First-principles data

| Crystal | Symmetry | Case | Functional | Remark | Result |
|---|---|---|---|---|---|
| Hf2CS | R-3m | - | HSEsol | - | DOS within ~0.2 eV of EF 0.243 states/eV per atom; mean Fermi speed 4.747 10⁵ m/s |
| NbP₂Ti | P-3m1, #164 | cell parameters taken from TiWP₂ | HISS | - | DOS within ~0.2 eV of EF 0.435 states/eV per atom; mean Fermi speed 4.631 10⁵ m/s |
| MgSn₅ | P-62m, #189 | uniaxially strained by +0.75% along [0001] | OFR2 | - | DOS within ~0.2 eV of EF 0.497 states/eV per atom |
| Ni₅Ta | P-62m, #189 | uniaxially strained by -4.5% along [0001] | OFR2 | doubtful: the average over energy may be far from the value at the Fermi level itself, and can even change the other way | DOS within ~0.2 eV of EF 0.747 states/eV per atom |
| CNNb₂W₂ | P3m1, #156 | - | DFT-PBEsol | - | DOS within ~0.2 eV of EF 0.487 states/eV per atom; Hill shear modulus 140.8 GPa; Young's modulus E in the Hill approximation 362.3 GPa; C11 478.9 GPa; C12 146.9 GPa; C13 203.8 GPa |
| ordered In₀.₅Ga₀.₅Sb | P2/m, #10 | cell parameters taken from InAuSb₂ | mBEEF | - | DOS within ~0.2 eV of EF 0.537 states/eV per atom |
| NiTa₂V₃ | R-3m, #166 | - | WC | - | DOS within ~0.2 eV of EF 1.153 states/eV per atom |
| AuBa₂ | P-3m1, #164 | [11-20]–[0001] shear strain: +4.5% | hybrid DFT (HSE06) | - | DOS within ~0.2 eV of EF 0.697 states/eV per atom; mean Fermi speed 4.896 10⁵ m/s; E(ε) − E(0) 1.363 meV per atom; shear stress σs 0.185 GPa |